Calculated properties

Mn3Ba2As2O2 (No. 139) by PBEsol+DMFT (remark: not the ground state) -> largest lasting moment of a d shell in the paramagnet 4.448 μB, largest instantaneous moment of a d shell 4.508 μB
PbAg2Br4 (No. 12), chlorine at the bromine position (2-fold site), 1 of 16 replaced by SevenNet-0 (machine-learned potential) (remark: doubtful: it relaxed to a cell whose proportions differ from the given one's by over 8%) -> substitution energy -0.19 eV
SnIn2Ni6Sb (No. 187), (11-20) surface, slab thickness = 6.2 Å by HSE06 hybrid DFT -> calculated band gap 0.00 eV
Sn4Cu2Ag (No. 166), (10-11) surface, slab thickness = 7.4 Å by SOGGA -> calculated band gap 0.00 eV
Ni2PtSc3 (No. 123), zirconium at the scandium position (8-fold site), 1 of 12 replaced by HSE06 hybrid DFT (remark: doubtful) -> substitution energy 0.27 eV
Sc4PSeS2 (No. 74) by r2SCAN meta-GGA -> calculated band gap 0.00 eV
HgTlCl3 (No. 62) by MS1 (remark: doubtful: it includes the strain energy of another functional's geometry) -> formation energy -0.76 eV per atom
NbTa4Ge (No. 38) by OFR2 (remark: doubtful: it includes the strain energy of another functional's geometry) -> formation energy -0.11 eV per atom
W2NbC3 (No. 187), boron at the carbon position (next to 6 W), 1 of 12 replaced by DFT (PBEsol) -> substitution energy 0.84 eV
infinite-layer CuCaO2, sodium at the copper position, 1 of 8 replaced by MACE-MPA-0 (machine-learned potential) -> substitution energy -0.78 eV
ZrScPSe (No. 160) by DFT (PBEsol) -> density of states within about 0.4 eV of the Fermi level 0.324 states/eV per atom
In3RhMg2 (No. 51), neutral magnesium self-interstitial, 24 atoms per supercell, pure elements as reference by WC (remark: doubtful: it includes the strain energy of another functional's geometry) -> formation energy 1.39 eV